A15 V3Pd, In replacing vanadium (In_V), 1-in-24 replacement by HSE06 → N(E) within ~0.4 eV of EF 0.758 states/eV per atom
tantalum niobium tungsten sulfide (Ta2NbWS8) [P-6m2, #187], Fe replacing W (Fe_W), 1-in-4 replacement by r²SCAN → N(E) within ~0.4 eV of EF 0.382 states/eV per atom, near-EF spin polarization -43.32 %, total spin magnetic moment of the cell 6.83 μB, maximum site-projected spin moment 2.715 μB
zirconium copper antimonide (Zr5CuSb3) [P63/mcm, #193], neutral Zr on the Cu site (Zr_Cu), 36-site supercell by PBEsol → N(E) within ~0.4 eV of EF 0.663 states/eV per atom
Pt-Ag compound Pt5Ag3 [Cm, #8], neutral Pt vacancy (V_Pt) (site 1 of 3), 32-site supercell by r²SCAN → N(E) within ~0.4 eV of EF 0.720 states/eV per atom
tetragonal Pt3Al [P4/mbm, #127] by HSE03 → N(E) within ~0.4 eV of EF 0.437 states/eV per atom
Cr3Si-type Nb3Pt, Ca replacing Pt (Ca_Pt), 1-in-8 replacement by PBEsol → N(E) within ~0.4 eV of EF 1.052 states/eV per atom
CoPtGe4 [R-3m] by r²SCAN → N(E) within ~0.4 eV of EF 0.286 states/eV per atom
Ni5Si [Cmmm], neutral N interstitial, 36-atom cell by PBEsol → N(E) within ~0.4 eV of EF 1.066 states/eV per atom, maximum site-projected spin moment 0.000 μB
Au5Ag3In6Sn2 [Pmm2] by LDA → N(E) within ~0.4 eV of EF 0.326 states/eV per atom
L12 Au3Cu by r2SCAN+SOC → N(E) within ~0.4 eV of EF 0.290 states/eV per atom
Hf-Fe-Ni compound Hf6FeNi [C2/m, #12] by vdW-DF3-opt1 → N(E) within ~0.4 eV of EF 1.073 states/eV per atom
B1 zirconium(IV) carbide, Na replacing Zr (Na_Zr), 1-in-16 replacement by r2SCAN+SOC → N(E) within ~0.4 eV of EF 0.262 states/eV per atom